| crystal | case | method | remark | σ_ideal/σ_ideal,bulk − 1, bulk pulled the same way in its primitive cell [%] |
|---|---|---|---|---|
| (101)[010] symmetric tilt grain boundary in C11b MoSi2 | uniaxially strained along the GB normal at 0 K with no lateral relaxation, 30-site bicrystal, minimum width 3.2 Å, GB spacing 15 Å | RPBE | not checked against measurements; too small to tell from the scatter between runs | -8.7 |